DFT results

ScI3 [R-3, No. 148], under biaxial strain of +3% in the (0001) plane by PET-OMat-S+D3(BJ) (machine-learned potential) (remark: without LO-TO splitting) -> top zone-centre optical mode 241 cm-1